r²SCAN+rVV10 run on SnSiS2Te2 [No. 4] finished: mixing enthalpy with respect to P21/c SiSTe and P21/c SnSTe = 0.024 meV atom⁻¹